{"formula": "HfCrRuGa", "sg": "F-43m", "xc": "DFT-r2SCAN", "net spin moment [μ_B/atom]": 0.75}